First-principles data

crystal  symmetry  case  method  remark  result
the first intermediate in the aqueous cleavage of the Si-Si bond of SiH2(OH)-SiH2OH (a cluster model of silicon) by F⁻  -  3 further explicit waters, etchant at 1 mol/L, associative path; at this point: adduct  B3LYP-D4/C-PCM  -  length of the Si–Si bond to the leaving group 2.353 Å; interatomic distance between Si and F in the new bond 1.822 Å; angle subtended at the central atom by the added group and the leaving group 83 deg
In-Ga-O in the amorphous phase (In:Ga at. ratio 3:1)  -  O atom (bonded to 3 In; 3.97 Å from the defect) at an O vacancy (charge +2; the missing O was bonded to 4 In and 1 Ga; nearest metals Ga at 2.2 Å, In at 2.2 Å, In at 2.4 Å, In at 2.5 Å and In at 2.6 Å)  LAK on r2SCAN geometries  such values missed their lab check; a learned potential made the glass; includes a lasting rearrangement of the glass  ¹⁷O NMR quadrupolar coupling parameter C_Q 5.16 MHz
the gas-phase reaction Al(CH2CHCH2)(CH3)2 → Al(CH3) + CH3CH2CHCH2  -  -  ωB97M(2)//PBE0-D3(BJ)  the same calculation in ωB97M-V missed its lab check on main-group barriers  activation enthalpy at 298 K (one step) 249.6 kJ/mol
monoclinic HfO<sub>2</sub>  P2<sub>1</sub>/c, no. 14  Cr<sub>Hf</sub> defect, charge +2, spin 1, about C1 symmetry, nucleus: Hf with 7 O at 2.01 to 2.29 Å, 3.93 Å from the atom with the most spin  PBEsol on HSE06 geometries  hardly checked against measurements for such a metal; a lower, rearranged state exists; not a gapped ground state in this method; the isotropic part lacks core polarization  A<sub>iso</sub>(¹⁷⁷Hf) -6.80 MHz; ¹⁷⁷Hf anisotropic hyperfine parameter b (A∥ = a + 2b) 0.05 MHz
the reaction Co(CO)3(NO)(g) + 2 SiH3N(CH3)2(g) → CoSi2(s) + CH3NCH2(g) + HCN(g) + 4 CO(g) + 6 H2(g) + 1/2 N2(g)  -  -  rev-vdW-DF2  this method missed its lab check, putting depositions too far uphill  ΔE<sub>rxn</sub> (electronic) 4.53 eV; free energy change of the reaction at 200 °C, 1 bar of each gas -2.38 eV; free energy change of the reaction at 300 °C, 1 bar of each gas -3.58 eV; free energy change of the reaction at 400 °C, 1 bar of each gas -4.79 eV
In-Ga-O in the amorphous phase (In:Ga at. ratio 2:1)  -  O atom (bonded to 2 In and 2 Ga at 2.00 to 2.19 Å), defect-free, quenched sample 2  r²SCAN  such values missed their lab check; a learned potential made the glass  ¹⁷O NMR quadrupolar coupling parameter C_Q -2.52 MHz; asymmetry η<sub>Q</sub> of the quadrupole coupling tensor 0.86
InGaZnO<sub>4</sub> with an amorphous structure  -  O atom (bonded to 1 In, 1 Ga and 1 Zn; 2.47 Å from the defect) at interstitial H (charge -1; as a hydroxyl; nearest metals Zn at 2.4 Å, Zn at 2.5 Å, In at 2.6 Å, Zn at 3.0 Å and Ga at 3.4 Å)  r²SCAN  such values missed their lab check; a learned potential made the glass; metals trap two of the electrons, and in HSE06 such forms are almost never as stable as charge +1  ¹⁷O NMR quadrupolar coupling parameter C_Q 4.50 MHz; asymmetry η<sub>Q</sub> of the quadrupole coupling tensor 0.42
a parallel bilayer of CdI2-type ZnCl2 on H-MoTe2 midway between AbA BcA and AbA CaB stacking  -  sites lettered from the bottom, anions in capitals, strained to a common lattice  HSE06-D3(BJ) on r2SCAN+rVV10 geometries  not checked against measurements  potential step ΔV (upper minus lower vacuum) 115.4 mV
anatase-phase TiO<sub>2</sub> in which 1 Be and 2 Ta replace Ti atoms in a cell of 16 formula units  -  lowest arrangement found, stress-free, space group P1  r2SCAN+rVV10  not checked against measurements  mean distance between tantalum and its coordinating neighbours 1.960 Å; effective coordination number of Ta 5.7; mean distance between titanium and its coordinating neighbours 1.946 Å; effective coordination number of Ti 5.9; mean distance between beryllium and its coordinating neighbours 1.560 Å; effective coordination number of Be 3
clean GaN(0001)-2×2 with Ga adatoms  -  gain peak (mostly the Ga-H stretch of GaH bonded to three N) in the infrared difference spectrum (after less before, reacting groups only, field normal to the surface, 20 cm-1 line width) of the step H2(g) → H* + H* (at an adatom and the nearest rest atom (bare Ga and bare Ga)), 1.0 nm² cell  r2SCAN+rVV10  not checked against measurements; the product may have lower forms  IR intensity increase ΔI per cell, as one line of the same peak height 15 km/mol
RhI<sub>3</sub> on Al/Rh-terminated RhAl(110)  -  -  rev-vdW-DF2  some starts fell apart, so it may be short-lived  shortest Rh–Al bond length between adsorbate and surface 2.36 Å; shortest adsorbate-surface Rh-Rh bond length 2.91 Å; shortest I–Rh bond length between adsorbate and surface 2.74 Å; shortest I–Al bond length between adsorbate and surface 3.11 Å; max. Rh-I bond length (adsorbate) 2.82 Å
gas-phase dissociative electron attachment e⁻ + ZnH(SMe) → Zn(SMe)⁻ + H  -  -  B2GP-PLYP-D3(BJ)//ωB97X-D3(BJ)  not checked against measurements  thermochemical reaction threshold ΔE(0 K) 1.58 eV